NiIr2 (Immm) by r2SCAN => D$_{calc}$ 18.81 g/cc, energy relative to competing phases 7 meV per atom, energy of cohesion 6.31 eV per atom, electronic density of states at the Fermi level N(E$_{F}$) 1.02 per eV per atom
Hf$_{2}$Ti$_{3}$C$_{4}$ (C2/m, no. 12), (2 0 1) slab by r2SCAN => electron work function 3.52 eV
Hf3Zr9O4 (R32) by r2SCAN+rVV10 => net magnetization 0.00 Bohr magnetons per atom
Ni$_{2}$CrS$_{4}$ (Imma, no. 74), (1 1 0) slab by r2SCAN (remark: on the NiCrS4 side of (110), C next to Cr, H to S) => r2SCAN E$_{act}$ for surface dissociation of CH$_{4}$ (gas-phase initial state) 1.482 eV, r2SCAN E$_{act}$ for CH$_{4}$_ads dissociation 1.58 eV, r2SCAN transition-state energy for CH$_{4}$ dissociation 1.48 eV, r2SCAN final-state (FS) energy of CH$_{4}$ split into neighbouring adsorbates 1.04 eV
ThWSi2 (Pnma), (101) surface by r2SCAN+rVV10 => electron work function 3.51 eV
TlMo$_{3}$S$_{3}$ (P6$_{3}$/m, no. 176) by r2SCAN => D$_{calc}$ 6.54 g/cc, energy relative to competing phases -30 meV per atom, energy of cohesion 4.64 eV per atom
Mn$_{3}$CoRu$_{2}$As$_{3}$ (Amm2, no. 38) by r2SCAN => E$_{f}$ -0.34 eV per atom
Y$_{3}$InN (Pm$\bar{3}$m, no. 221), Be at an interstitial site by r2SCAN => binding energy E$_{b}$ of one inserted Be atom -2.53 eV, volume occupied by a single inserted Be atom 12.1 Å³, change in total magnetization of the cell upon insertion of one Be atom 1.23 Bohr magnetons
L12 YPd$_{3}$, (1 1 1) slab by RPBE (remark: on (111), with the saddle 1.26 eV below the gas) => dissociative adsorption barrier of gas-phase O$_{2}$ (RPBE) 0.00 eV
CdZn2O3 (Cc) by r2SCAN+rVV10, averaged at 300 K => direction-averaged hole mass 1.68 m0
Zr$_{2}$Al$_{3}$C$_{4}$ (P6$_{3}$/mmc, no. 194) by r2SCAN+rVV10 => shear elastic modulus 164 GPa, Young's modulus E 388 GPa; vs lab value: Zr2Al3C4 (P63mc): shear modulus = 152 GPa (ceramic), Young's modulus = 362 GPa (ceramic)
Ge$_{3}$N$_{4}$ (P31c, no. 159), Fe substitutional on Ge by the study of a defect (r2SCAN, against HSE06's band edges) => defect formation enthalpy at mid-gap E$_{F}$ under the growth conditions most favourable to the defect 1.71 eV
ErMnNi$_{4}$ (F$\bar{4}$3m, no. 216) by r2SCAN => average volume per atom 13.3 Å³/atom
scheelite-type ScVO$_{4}$ (I4$_{1}$/a, no. 88) by r2SCAN => net magnetization 0.00 Bohr magnetons per atom
InRu$_{2}$O$_{6}$ (P$\bar{3}$m1, no. 164) by r2SCAN => bulk modulus B 141 GPa
KGe$_{3}$As$_{3}$ (Pnma, no. 62) by HSE06 => calculated band gap E$_{g}$ 1.51 eV
Zr$_{2}$Al$_{4}$C$_{5}$ (R$\bar{3}$m, no. 166), C interstitial by r2SCAN => volume occupied by a single inserted C atom 4.2 Å³, change in total magnetization of the cell upon insertion of one C atom 0.00 Bohr magnetons
Sr$_{5}$Ga$_{6}$O$_{14}$ (P2$_{1}$/c, no. 14), Li at an interstitial site by the study of a defect (r2SCAN, against HSE06's band edges) => defect formation enthalpy at mid-gap E$_{F}$ under the growth conditions most favourable to the defect -0.21 eV, midgap interstitial formation energy E$_{form}$ relative to the elemental phase -1.48 eV
Fe$_{4}$Pt (I4/m, no. 87) by r2SCAN => D$_{calc}$ 10.99 g/cc, energy relative to competing phases 4 meV per atom, electronic density of states at the Fermi level N(E$_{F}$) 0.53 per eV per atom
CaMg$_{3}$Zn$_{12}$Te$_{16}$ (I$\bar{4}$m2, no. 119), (1 0 0) slab by r2SCAN => specific surface energy 0.31 J m-2
Ga$_{2}$Sb$_{2}$Te$_{5}$ (P$\bar{3}$m1, no. 164) by rev-vdW-DF2 => calculated band gap E$_{g}$ 0.00 eV
fergusonite LuNbO4 (C2/c), Mo on Nb's site by the study of a defect (r2SCAN, along one configuration coordinate) => full width at half height of the defect luminescence band at 300 K 0.66 eV, HR factor of the defect 11.4
WB4 (P63/mmc), (20-21) surface by r2SCAN => electron work function 5.25 eV
Pb11HgSn4Te16 (Cm) by HSEsol => calculated band gap E$_{g}$ 0.23 eV